First-principles data

Si• with Ge, O and Si back bonds near the interface of HfO₂/SiO₂ on Si₀.₅Ge₀.₅(001) coherently strained to Si, 0.7 Å into the Si0.5Ge0.5 from interface 1, the upper (001) face of Si0.5Ge0.5 against SiO2, total charge +1, reaction: Si-H → bare Si + H in a nearby bond; HISS + transition-state theory with a kT/h prefactor (remark: one path at one site in one model; the same calculation in HSE06 missed its lab check); log10 k_r (s⁻¹, ZPE-corrected, T = 125 °C) 1.7; log10 k_r (s⁻¹, ZPE-corrected, T = 400 °C) 6.5